Calculated properties

Task: estimate the PBEsol ΔSCF on HSE06 geometries result for a Si atom (bonded to 3 O at 1.58 to 1.59 Å and 1 F at 1.67 Å; bonded to the added F; 3.5 Å into the amorphous SiO2 from the interface) at an O vacancy with added F (charge +1; 1.8 Å into the amorphous SiO2 from the interface) in a stack of SiO₂/Si₀.₇₅Ge₀.₂₅(001) strained to Si (remark: atoms' shifts narrowly missed their lab check; one small model of the interface; the alloy is an ordered stand-in; a final state kept from drawing electrons into an empty level; the frozen core made Si's shifts 12% too large in test molecules).
Answer: ΔBE (Si 2p, same atom, with defect minus without) 1.45 eV, Si 2p core-level shift in the initial-state approximation, with respect to the same atom in the absence of the defect 1.43 eV and ΔE_B^final(Si 2p), screening term only, vs. the same atom without the defect 0.02 eV

Task: estimate the transition-state theory on optB88-vdW//r²SCAN+rVV10 result for the reaction O-H* + Hf(MeCp)2Me2 → O-Hf(MeCp)2Me* + CH4 (Hf(MeCp)2Me2 = dimethylbis(methylcyclopentadienyl)hafnium) on methylated amorphous SiO₂ with 2.8 Si-CH₃/nm² and 1.4 OH/nm² (model of SiOCH) (cell footprint 1.45 nm², gas pressure set to 10 Pa) (remark: r2SCAN+rVV10 missed its lab check on sticking probabilities; one patch of a glass that a learned potential made; the slab may have a lower form).
Answer: Arrhenius parameter E_a for the rate constant from the adsorbed state at 250 °C 0.36 eV, lg(k/s⁻¹) for the reaction starting from the adsorbed state, 250 °C 7.8, log10(k_−1/s⁻¹) for the reverse step at 250 °C -12.9 and base-10 logarithm of the reactive sticking coefficient, 250 °C -1.2

Task: estimate the ωB97M-V/C-PCM//B3LYP-D4 result for the aqueous cleavage of the Si-O bond of Si(CH3)3-OSiH3 (a cluster model of a low-k organosilicate) by H2PO4⁻ (3 further explicit waters, etchant at 1 mol/L, direct path with no adduct) (remark: this method missed its lab check).
Answer: complexation free energy at 25 °C (reactant complex minus separated reactants) 32.7 kJ mol⁻¹, Gibbs energy of the transition state relative to the separated reactants (Si-O forms and Si-O breaks, 25 °C) 117.5 kJ/mol and relative free energy of the product complex (PC) at 25 °C, with the sum of the isolated reactants set to zero 16.3 kJ mol⁻¹

Q: What does r²SCAN+rVV10//rev-vdW-DF2 give for NH₃* on Ru(0001) at an acac precoverage of 1.9 nm⁻² (1.59 nm² cell, acac: acetylacetonate) (remark: the same calculation in rev-vdW-DF2 missed its lab check on clean surfaces)?
A: The adsorption energy (negative values indicate binding) is -1.72 eV.

Q: What does ωB97M-V/C-PCM//B3LYP-D4 with no outer waters and a literature proton hydration energy give for the aqueous half-reaction [Cu(N2H4)(H2O)5]²⁺ + e⁻ ⇌ [Cu(N2H4)(H2O)2]⁺ + 3 H2O (ligand, in any protonation state: hydrazine) (remark: the same calculation in ωB97M-V/SMD missed its lab check)?
A: The E° vs SHE is 0.74 V.

Task: estimate the r²SCAN+rVV10//rev-vdW-DF2 result for the reaction cyclo[C(CHCH2)CHCHCHCH]* → cyclo[C(CHCH)CHCHCHCH]* + H* on Rh(111) (remark: the same calculation in rev-vdW-DF2 missed its lab check; the slab's lower magnetic state isn't used).
Answer: activation energy (E_a) relative to the adsorbed reactant state 0.51 eV

Task: estimate the r²SCAN+rVV10 result for an inhibitor layer of benzenethiol (bound by PhSH → C6H5S* + ½ H2) on clean (111) facet of Cu (surface cell area 1.48 nm², 0.7 molecules nm⁻²).
Answer: E_vac − E_F 4.39 eV

Task: estimate the r²SCAN with semicore states result for an O atom (bonded to 4 Zn at 1.95 to 2.10 Å) in amorphous In-Ga-Zn-O (In:Ga:Zn = 5:1:6) (melt-quench model no. 3, without defects) (remark: such values missed their lab check; a learned potential made the glass).
Answer: ¹⁷O NMR quadrupolar coupling parameter C_Q 1.37 MHz

Q: What does DFT (r2SCAN) give for rhombohedral ordered Mg₀.₇₅Hg₀.₂₅ (#155) (structure optimized with r2SCAN)?
A: The mean Fermi velocity v_F is 7.38 ×10⁵ m/s.

Q: What does r²SCAN+rVV10//rev-vdW-DF2 give for the elementary step WO((CH₃)₃CN)* → W((CH₃)₃CN)* + O* over W(110) (remark: the same calculation in rev-vdW-DF2 missed its lab check; the saddle has no imaginary mode on a rigid slab; the barrier may be too low, as DFT didn't follow the whole path)?
A: The activation energy (E_a) relative to the adsorbed reactant state is 0.87 eV.

Task: estimate the DFT (r2SCAN) result for an H atom (neighbours Ga at 1.83 Å (which has 4 O); nearest O at 2.64 and 2.74 Å; H at 0.908 Å) at an O vacancy holding two H (charge +1; as H2; the missing O was bonded to 1 In and 2 Ga; nearest metals Ga at 2.1 Å, In at 2.5 Å, Ga at 2.6 Å, Ga at 2.9 Å and Ga at 3.4 Å) in amorphous In-Ga-Zn oxide (In:Ga:Zn = 1:4:1) (remark: a learned potential made the glass; this form is never the stable one in HSE06).
Answer: s contribution to the local spin moment in the PAW sphere 0.031 electrons

Q: What does DFT (r2SCAN) give for an O atom (bonded to 1 In and 3 Zn; 3.28 Å from the defect) at an O vacancy holding one H (charge -1; as H on metal; the missing O was bonded to 3 In; nearest metals In at 1.6 Å, In at 1.9 Å, In at 2.1 Å, Zn at 3.0 Å and Zn at 3.3 Å) in amorphous InGaZnO4 of low density (4.75 g/cm³) (remark: not checked against measurements; a learned potential made the glass; it may ionize in a larger cell; metals trap two of the electrons, and in HSE06 such forms are almost never as stable as charge +1; without the cell's charged background, about 0.2 eV higher per unit of positive charge; with the core hole its sign may differ)?
A: The O 1s BE shift (initial state only) vs. mean O BE of the defect-free film is 0.19 eV and the change in the atom's initial-state O 1s binding energy on introducing the defect is -0.21 eV.

Q: What does ωB97M-V/SMD//B3LYP-D4 give for the first saddle point on the reaction path for Si–N bond breaking by water with H₂SO₄ assistance in the water-solvated SiN_x model cluster Si(NHSiH₃)₂(OH)-NHSiH₃ (3 further explicit waters, etchant at 1 mol/L, its parts already together, associative path; at this point: Si-O forms)?
A: The WBI of the Si–N bond to the leaving group is 0.53, the intrinsic atomic orbital (IAO) charge on the Si center is 1.78 e, the IAO charge on the leaving N is -0.95 e and the Wiberg bond index of the forming Si–O bond is 0.11.

Q: What does LAK on r²SCAN geometries give for an In atom (neighbours O at 2.09, 2.13, 2.16, 2.17 and 2.29 Å; nearest metal Zn at 3.00 Å; 2.59 Å from the defect) at an O vacancy (charge +1; the missing O was bonded to 1 In and 3 Zn; nearest metals Zn at 1.8 Å, Zn at 2.0 Å, Zn at 2.4 Å, In at 2.6 Å and Zn at 3.1 Å) in amorphous InZnO_x (In/Zn = 1/3) (remark: a learned potential made the glass; it may ionize in a larger cell; this form is never the stable one in HSE06)?
A: The s contribution to the local spin moment in the PAW sphere is 0.002 electrons, the atomic p spin population (PAW sphere) is -0.001 electrons and the d contribution to the atomic spin moment inside the PAW sphere is 0.002 electrons.

Q: What does B3LYP-D4/C-PCM give for the aqueous cleavage of the Si-O bond of Si(OH)2(O⁻)-OSiH3 (a cluster model of SiO2 in an alkali) by acid hydrolysis with H3O⁺ (1 M etchant, 3 more waters treated explicitly, associative channel) (remark: this method missed its lab check)?
A: The Gibbs free energy at 25 °C of the upper point relative to the lower point (points taken from the ωB97M-V barrier) is 90.2 kJ mol⁻¹.

Task: estimate the ωB97M-V//ωB97X-D3(BJ) result for gaseous Ru(PF3)3 (name: tris(trifluorophosphine)ruthenium).
Answer: Ru-centred 4d character of the orbital holding the additional electron in the structurally relaxed anion 48 %, P-centred 3p character of the orbital holding the additional electron in the structurally relaxed anion 20 %, P-centred 3s character of the orbital holding the additional electron in the structurally relaxed anion 15 %, F-centred 2p character of the orbital holding the additional electron in the structurally relaxed anion 7 %, portion of the geometry-optimised anion's extra-electron orbital falling outside the shells occupied in the free atoms 8 % and r_rms (added-electron orbital, anion at its optimized geometry) 1.8 Å

Task: estimate the r²SCAN-D4//rev-vdW-DF2 result for solid Co(C9H15O2)3 (C9H15O2 has SMILES CCCCC(C(C)=O)=C(C)[O-]) (molecular crystal in the P-1 structure, primitive cell of 2 formula units) (remark: the same calculation in rev-vdW-DF2 missed its lab check on differences between like compounds; melting and decomposition are ignored; this method overstates metal-organics' vapor pressures, on average over tenfold; a very soft mode may overstate the entropy and pressure).
Answer: log10(p_vap/Pa) at 25 °C -9.1, log10(p_vap/Pa) at 200 °C 2.4, log10(p_vap/Pa) at 250 °C 4.2, log10(p_vap/Pa) at 300 °C 5.7 and subl. temp. (VP = 1 mmHg) 467 K

Task: estimate the B2GP-PLYP-D3(BJ)//ωB97X-D3(BJ) result for the gas-phase dissociative ionization e⁻ + InMe2Et → InMe2 + C2H5⁺ + 2 e⁻ (remark: not checked against measurements).
Answer: thermochemical threshold at 0 K 10.51 eV

Task: estimate the ωB97M-V//ωB97X-D3(BJ) result for gaseous BN (name: boron mononitride) (remark: the singlet is spin-contaminated, so the true gap is probably about twice this).
Answer: relative electronic energy of the singlet (triplet = 0) 0.21 eV

Q: What does HSE06 on r²SCAN+rVV10 geometries give for Hf₀.₅Zr₀.₅O₂ (Pca2₁) ((111)-oriented film at -3% epitaxial strain, biaxial, one Hf₁₆Zr₁₆O₆₄ special quasirandom structure, uniform switching in which polar layers become spacers and vice versa)?
A: The calculated band gap (at the transition state) is 5.87 eV.

Q: What does ωB97M-V//ωB97X-D3(BJ) give for gaseous CH3CHN(CH2CH3)2 (remark: not checked against measurements)?
A: The IP_ad is 4.88 eV.

Task: estimate the DFT (r2SCAN) result for wurtzite ZnO with Li on 25% of the cation sites and In on 25% of the cation sites (stress-free, one quasi-random Zn24Li12In12O48 cell) (remark: not checked against measurements).
Answer: thickness-extensional coupling factor squared, k_t² 21.5 %

Task: estimate the PBEsol on rescaled r²SCAN geometries result for a neutral Ti monovacancy (VTi) in cubic TiN (#225) (reference state for the removed atom: pure Ti) (remark: not checked against measurements).
Answer: E_f 3.66 eV

Task: estimate the RPBE on rescaled rev-vdW-DF2 geometries result for Ti substituting for one Si atom at a depth of 1.4 Å in Si-terminated RhSi(011) (MnP structure) (c > a > b cell setting) (remark: the same calculation in rev-vdW-DF2 missed its lab check on pure metals).
Answer: Ti-for-Si substitution energy vs. solid titanium and silicon 1.04 eV and segregation energy relative to the equivalent site 4.2 Å below the surface (negative if this site is favored) -0.05 eV

Task: estimate the r²SCAN ΔSCF result for an O atom (neighbours Zn at 1.96 Å (which has 4 O), In at 2.08 Å (6 O), In at 2.17 Å (5 O), Zn at 2.31 Å (5 O); 2.68 Å from the defect) at an O vacancy (charge 0; the missing O was bonded to 2 In and 1 Zn; nearest metals In at 1.7 Å, Zn at 1.7 Å, In at 1.8 Å, Zn at 3.4 Å and Zn at 3.5 Å) in amorphous InZnO_x (In/Zn = 1/1) (remark: not checked against measurements; a learned potential made the glass).
Answer: O 1s XPS binding energy shift vs. the mean over O atoms in the defect-free film -0.34 eV

Q: What does HSE06 on r²SCAN geometries give for an O atom (bonded to 2 In and 2 Zn; 3.55 Å from the defect) at interstitial H (charge -1; as H on metal; nearest metals Zn at 1.7 Å, Zn at 1.8 Å, Zn at 1.9 Å, In at 3.3 Å and In at 3.3 Å) in amorphous In-Ga-Zn-O (In:Ga:Zn = 5:1:3) (remark: such values missed their lab check; a learned potential made the glass; usually not the lowest form at this charge)?
A: The ¹⁷O NMR quadrupolar coupling parameter C_Q is 2.38 MHz.

Task: estimate the ωB97M-V//r²SCAN+rVV10 result for trimethylamine adsorbed on a-HfO₂ with an OH site density of 6.7 sites/nm² (slab cell with a surface area of 1.19 nm²) (remark: not checked against measurements; one patch of a glass that a learned potential made).
Answer: adsorption energy of the intact molecule, negative when bound -1.31 eV

Q: What does r²SCAN + Boltzmann transport with electron-phonon scattering give for CsCl-type LuZn (remark: this method missed its lab check)?
A: The resistivity due to electron-phonon scattering at 295 K is 20.0 μΩ cm and the carrier mean free path of the electrons at 295 K, as the ρλ product over the electron-phonon resistivity is 5.48 nm.

Q: What does LAK on r²SCAN geometries give for a Zn atom (bonded to 5 O; to 4 O without the defect; 2.72 Å from the defect) at interstitial H (charge -1; as a hydroxyl; nearest metals Ga at 2.6 Å, Zn at 2.7 Å, Ga at 3.1 Å, Ga at 3.2 Å and Ga at 3.3 Å) in amorphous GaZnO_x (Ga/Zn = 5/1) (remark: such values missed their lab check; a learned potential made the glass; metals trap two of the electrons, and in HSE06 such forms are almost never as stable as charge +1; includes a lasting rearrangement of the glass)?
A: The ⁶⁷Zn quadrupolar coupling constant C_Q is 15.8 MHz.

Q: What does r²SCAN+rVV10 give for the reaction O-Sn(NMe2)3* + H2O → O-Sn(NMe2)2(OH)* + HNMe2 (co-reactant's ligand exchange; following O-H* + Sn(NMe2)4 → O-Sn(NMe2)3* + HNMe2; the grafted Sn is bonded to one O and one OH of the surface) on hydroxylated rutile-SnO₂(110) carrying 4.7 terminal OH nm⁻² and 4.7 bridging OH nm⁻² (lateral cell area of 1.29 nm²) (remark: sensitive to the slab's thickness)?
A: The difference in zero-point energy between the transition state and the adsorbed state is -0.12 eV, the zero-point energy correction to the transition-state energy relative to the separated reactants is 0.03 eV and the change in zero-point energy on adsorption, before reaction is 0.14 eV.

Q: What does DFT (r2SCAN) give for a P dopant on a Si site (PSi) in orthorhombic ZrSi₂ (#63) (Si 4c site with nearest-neighbor Si at 2.39 Å) (remark: not checked against measurements)?
A: The defect formation energy relative to the lowest-energy P site at the Zr-rich limit where a native defect becomes spontaneous is 0.00 eV, the defect formation energy relative to the lowest-energy P site at the Si-rich limit where a native defect becomes spontaneous is 0.00 eV and the formation energy relative to the most stable P site, at the midpoint of the chemical potential range is 0.00 eV.

Task: estimate the PBEsol on HSE06 geometries result for an interstitial Fe atom (Feᵢ) in α-Al₂O₃ (charge +1, spin 3/2, about Ci symmetry, nucleus: O with 4 Al at 1.88 to 2.04 Å and 1 Fe at 2.08 Å, 2.08 Å from the atom with the most spin, mean of 2 alike).
Answer: ¹⁷O hyperfine coupling (A_xx + A_yy + A_zz)/3 -16.1 MHz, b(¹⁷O) in A∥ = a + 2b -3.02 MHz, eQV_zz/h at the ¹⁷O nucleus 1.67 MHz and net unpaired spin inside the atomic Voronoi polyhedron 0.048 electrons